DFT results

| formula | system | method | remark | result |
|---|---|---|---|---|
| dried a-SiO₂ with strained, exposed Si sites and 1.4 free OH/nm² | reaction Ru(tmm)(CO)3 → Ru(tmm)(CO)2* + CO (Ru(tmm)(CO)3 = tricarbonyl(trimethylenemethane)ruthenium), A = 1.45 nm², P = 10 Pa | transition-state theory on rev-vdW-DF2//r2SCAN+rVV10 | this method missed its lab check on sticking probabilities; a lower path may exist; one patch of a glass that a learned potential made; the slab has a lower form; with estimated vibrations | log10(k/s⁻¹) from the adsorbed state at 250 °C -4.6 |
| amorphous HfO2 with 6.7 OH per nm² | reaction O-H* + HfCl4 → O-HfCl3* + HCl at a full inhibitor layer of butylamine (bound by BuNH2 + OH* → C4H10N* + H2O; 4.2 per nm²), 1.19 nm² cell, gas at 10 Pa | transition-state theory on ωB97M-V//r2SCAN+rVV10 | not checked against measurements; from a constrained structure, not a true saddle; one patch of a glass that a learned potential made; the top may be a constrained point on the way into the layer; with estimated vibrations | log10(k/s⁻¹) from the adsorbed state at 250 °C 8.4 |
| OH/NH-covered β-Si₃N₄(0001), with 6.0 OH nm⁻² and 6.0 NH nm⁻² | reaction aniline → NHPh* + H* (by N-H scission, opening one of the surface's Si-N bonds), A = 1.50 nm², P = 10 Pa | transition-state theory on rev-vdW-DF2//r2SCAN+rVV10 | this method missed its lab check on sticking probabilities; the slab has a lower form; with estimated vibrations | log10(k/s⁻¹) from the adsorbed state at 250 °C -14.1 |
| a-Al₂O₃ with a surface OH coverage of 7.2 per nm² | reaction [C5H5N]* + Mo(CO)6 → [C5H5N]Mo(CO)5* + CO at a full inhibitor layer of pyridine (bound by pyridine → pyridine*; 0.9 per nm²), A = 1.11 nm², P = 10 Pa | transition-state theory on ωB97M-V//r2SCAN+rVV10 | not checked against measurements; from a constrained structure, not a true saddle; one patch of a glass that a learned potential made; the slab has a lower form; with estimated vibrations | log10(k/s⁻¹) from the adsorbed state at 250 °C -10.4 |
| pristine Ru(0001) | reaction BuSH → C4H9S* + H* (by C-H scission; BuSH = butanethiol), A = 1.01 nm², P = 10 Pa | transition-state theory on rev-vdW-DF2//r2SCAN+rVV10 | this method missed its lab check on sticking probabilities; with estimated vibrations | log10(k/s⁻¹) from the adsorbed state at 250 °C 8.3 |
| bare TiN(100) | reaction Mo(MeCp)(CO)2(NO) → Mo(MeCp)(CO)(NO)* + CO* (Mo(MeCp)(CO)2(NO) = dicarbonyl(methylcyclopentadienyl)(nitrosyl)molybdenum), 1.16 nm² cell, gas at 10 Pa | transition-state theory on rev-vdW-DF2//r2SCAN+rVV10 | this method missed its lab check on sticking probabilities; with estimated vibrations | log10(k/s⁻¹) from the adsorbed state at 250 °C 3.7 |
| a-TiO₂ with a surface OH coverage of 4.1 per nm² | reaction O-[C4H12NSi]* + MoO2Cl2 → O-MoOCl2(O[C4H12NSi])* at a full inhibitor layer of bis(dimethylamino)dimethylsilane (bound by SiMe2(NMe2)2 + H* → SiC4H12N* + C2H7N; 2.0 per nm²), A = 1.46 nm², P = 10 Pa | transition-state theory on rev-vdW-DF2//r2SCAN+rVV10 | not checked against measurements; one patch of a glass that a learned potential made; with estimated vibrations | log10(k/s⁻¹) from the adsorbed state at 400 °C 4.6 |
| pristine Cu(111) | reaction MeSO3H → CH3O3S* + H* (by C-H scission; MeSO3H = methanesulfonic acid), A = 0.88 nm², P = 10 Pa | transition-state theory on rev-vdW-DF2//r2SCAN+rVV10 | this method missed its lab check on sticking probabilities; with estimated vibrations | log10(k/s⁻¹) from the adsorbed state at 250 °C -0.5 |
| pristine W(110) | reaction EtSH → C2H5S* + H* (by C-H scission; EtSH = ethanethiol), A = 1.13 nm², P = 10 Pa | transition-state theory on optB88-vdW//r2SCAN+rVV10 | r2SCAN+rVV10 missed its lab check on sticking probabilities; with estimated vibrations | log10(k/s⁻¹) from the adsorbed state at 250 °C 6.2 |
| H-terminated Si(110) (one H per top-layer Si atom) | reaction Si-H* + Si2H6 → Si-SiH2(SiH3)* + H2, A = 1.25 nm², P = 10 Pa | transition-state theory on HSE06-D3(BJ)//r2SCAN+rVV10 | r2SCAN+rVV10 missed its lab check on sticking probabilities; with estimated vibrations | log10(k/s⁻¹) from the adsorbed state at 250 °C -11.6 |